When the reaction Al(Me-amd)Cl2* → AlCl2* + Me-amd* on Al/Cu-terminated θ-CuAl2(101) (Me-amd: N,N'-dimethylacetamidinate) is calculated with optB88-vdW//rev-vdW-DF2 (remark: this method puts whole depositions too far uphill), the reaction energy (each species adsorbed separately) is 0.47 eV.
We ran r²SCAN on r²SCAN+rVV10 geometries on the reaction Si-O + CH3OH → Si-OCH3 + H-O of one molecule with one Si-O bond in organosilica glass (SiCOH) with equimolar CH3 and Si (model composition Si22C22O33H66) (single typical site: bond length 1.63 Å, Si under attack with 3 O and 1 C neighbors, departing O with 2 Si neighbors and a bond angle of 130°) (remark: the same calculation in r2SCAN+rVV10 missed its lab check on reaction energies; the glass is a bond-switching model) and found that its reaction energy (from the free gas and the empty glass, negative if favourable) is 0.37 eV.
When the Si3H8* → SiH3SiH2* + SiH3* step on Si-terminated C54 TiSi2(111) at a N(CH3)2 pre-coverage of 3.7 nm⁻² (lateral cell area: 1.36 nm²) is calculated with r²SCAN+rVV10//rev-vdW-DF2 (remark: not checked against measurements; an adsorbed state may be short-lived; it may split as it lands), the reaction energy (each species adsorbed separately) is -0.08 eV.
When the reaction Si-N + HCl → Si-Cl + H-N of one molecule with one Si-N bond in amorphous Si2N2O (at one 1.87 Å bond picked for a low product, with the attacked Si bonded to 1 O and 3 N, and the leaving N to 3 Si at angles of 89° and 153° to the bond) is calculated with rev-vdW-DF2 on r²SCAN+rVV10 geometries (remark: the same calculation in r2SCAN+rVV10 missed its lab check on reaction energies; a learned potential made the glass), the reaction energy (from the free gas and the empty glass, negative if favourable) is -1.03 eV.